Formula; System; Method; Remark; Result
monoclinic hafnium oxide; C_O-Ca_Hf associate, charge +2, on the O site with 3 Hf at 2.04 to 2.14 Å; r2SCAN; -; "Bader charge on a single O atom at 2.9 Å from the defect centre -1.34 e; Bader charge on a single O atom at 3.1 Å from the defect centre -1.34 e; average Bader charge of 2 O atoms 3.2 Å from the defect center -1.33 e; Bader charge on a single O atom at 3.3 Å from the defect centre -1.32 e; Bader charge on a single O atom at 3.5 Å from the defect centre -1.30 e; Bader charge on a single O atom at 3.7 Å from the defect centre -1.33 e"
OH-terminated α-cristobalite SiO2(101) bearing 4.9 single Si–OH groups per square nanometer; "surface O atom (bonded to H and Si, and to Sr of the adsorbate; 0.4 Å below the adsorbate-free surface's top heavy atom) beside intact adsorbed Sr(C5Me5)2, coverage 0.61 per nm²"; r2SCAN on r2SCAN+rVV10 geometries; at best metastable, as a reacted form is lower; "O Bader charge (ground state) -1.50 e; net Bader charge of the core-ionized oxygen atom, core-hole charge included -0.88 e"
amorphous Ta2O5 surface with OH at an areal density of 4.7 nm⁻²; "surface O atom (bonded to H and Ta, and to Al of the adsorbate; 1.0 Å below the adsorbate-free surface's top heavy atom) beside the adsorbed product of the step O-H* + AlMe2(OiPr) → O-AlMe(OiPr)* + CH4, coverage 0.79 per nm²"; r2SCAN on r2SCAN+rVV10 geometries; "one small patch, and a learned potential made the glass; the surface is metastable, as it has a lower form; the product may have lower forms"; "O Bader charge (ground state) -1.42 e; net Bader charge of the core-ionized oxygen atom, core-hole charge included -1.01 e"
amorphous Al2O3 with 7.2 OH per nm²; "O atom (in a molecule with no bond to the surface; bonded to C; one of 6 alike) of intact adsorbed W(CO)6, coverage 0.90 per nm²"; r2SCAN on r2SCAN+rVV10 geometries; "one small patch, and a learned potential made the glass; the surface is metastable, as it has a lower form; a bond of the surface opens"; "O Bader charge (ground state) -1.14 e; net Bader charge of the core-ionized oxygen atom, core-hole charge included -0.68 e; screening electrons gained by the adsorbate with the core hole (Bader count, which overstates charge transfer) 0.06; range of initial-state O 1s core-level shifts among like atoms (max − min) 0.17 eV"
monoclinic HfO2(010) between TiN(001) electrodes with 3.7 more O per nm²; "O atom (bonded to 1 Si at 1.69 Å and 3 Hf at 2.22 to 2.46 Å; bonded to the added Si; 4.3 Å into the monoclinic HfO2(010) from the electrode's outer plane) at Si on Hf's site (3.6 Å into the monoclinic HfO2(010) from the electrode's outer plane) in a stack"; r2SCAN; "one small model of the interface; includes a wider rearrangement of the stack"; "O Bader charge (ground state) -1.55 e; increase in electron population on the core-hole atom from states within about 1 eV of the Fermi energy 0.00"
A-type lanthanum oxide; Si_La-Y_La associate, charge +1; r2SCAN; -; "Bader charge on a single O atom at 1.1 Å from the defect centre -1.55 e; Bader charge on a single O atom at 1.9 Å from the defect centre -1.56 e; average Bader charge of 2 O atoms 2.7 Å from the defect center -1.40 e; average Bader charge of 2 O atoms 2.9 Å from the defect center -1.56 e; average Bader charge of 2 O atoms 3.1 Å from the defect center -1.45 e; average Bader charge of 2 La atoms 3.2 Å from the defect center 2.10 e"
β-Ga2O3 (010) surface without adsorbates; "surface O atom (bonded to 2 Ga, and to Al of the adsorbate; 0.4 Å above the adsorbate-free surface's top heavy atom) beside reacted AlMe3 (split into C2H6Al (on Ga and O) and CH3 (on Ga)), coverage 0.73 per nm²"; r2SCAN on r2SCAN+rVV10 geometries; "the surface is metastable, as it has a lower form; other products may be lower"; "O Bader charge (ground state) -1.41 e; net Bader charge of the core-ionized oxygen atom, core-hole charge included -0.85 e"
clean Ta(110) surface; "O atom (in CO; bonded to C, and to 2 Ta of the surface) of reacted W(CO)6 (split into C5O5W (on Ta) and CO (on Ta)), coverage 0.81 per nm²"; r2SCAN on r2SCAN+rVV10 geometries; other products may be lower; "O Bader charge (ground state) -1.19 e; net Bader charge of the core-ionized oxygen atom, core-hole charge included -0.77 e; screening electrons gained by the adsorbate with the core hole (Bader count, which overstates charge transfer) 0.77"
hydroxylated (001) face of monoclinic-phase ZrO2 bearing 7.5 bridging OH groups per square nanometer; "O atom (in C5H7O2; bonded to C; accepting 2 H bonds from O) of reacted acetylacetone (enol) (split into C5H7O2 (on Zr) and H (on O)), coverage 0.93 per nm²"; r2SCAN on r2SCAN+rVV10 geometries; other products may be lower; "O Bader charge (ground state) -1.24 e; net Bader charge of the core-ionized oxygen atom, core-hole charge included -0.73 e; screening electrons gained by the adsorbate with the core hole (Bader count, which overstates charge transfer) 0.15"